Calculated properties

Q: What does VASP (PBE, full mesh) give for Te in 3 µm of silicon, doped to 1.5e14 cm⁻³?
A: The last level's depth under the conduction edge is 0.352 eV and the log10 of the dark current is -16.5 A/cm².